Calculated properties

Si: silicon with 1 B and 3 N added, and 3 Si removed, structure 08c5aa
functional: PBEsol
energy from the start: 1.18 eV

ZrO2: monoclinic ZrO2 with 1 N, 1 Ti and 1 H added, and 1 Zr removed, in charge state −2, structure 09acce
functional: DFT-r2SCAN
energy from the start: -2.73 eV

GaN: the GaN(10−10) surface with 4 Mg added and 3 Ga removed, structure a82266
functional: PBEsol
energy from the start: -1.17 eV

SiO2: α-quartz with 2 O removed, structure 537be4
functional: PBEsol
energy from the start: 0.06 eV

HfO2: monoclinic HfO2 with 1 O and 1 H added, in charge state +1, structure 36fac0
functional: PBEsol
energy from the start: 0.00 eV

GaAs: GaAs with 1 Te added and 3 As removed, in charge state −1, structure 480523
functional: PBEsol
energy from the start: -0.54 eV

AlN: AlN with 1 C and 2 O added, and 2 N removed, structure 382cfc
functional: PBEsol
energy from the start: -1.02 eV

InSe: monolayer InSe with 3 O and 1 Se added, structure 4066db
functional: PBEsol
energy from the start: -5.93 eV

InP: InP with 1 P, 1 Si, 1 Zn and 1 H added, and 2 In removed, structure b5159a
functional: DFT-r2SCAN
energy from the start: -3.52 eV

Ru: the Ru(0001) surface with 1 F and 2 H added, structure 67cc13
functional: PBEsol
energy from the start: -3.62 eV

Al2O3: α-Al2O3 with 1 Hf, 2 O and 1 H added, and 1 Al removed, in charge state +2, structure e2da2d
functional: PBEsol
energy from the start: -1.22 eV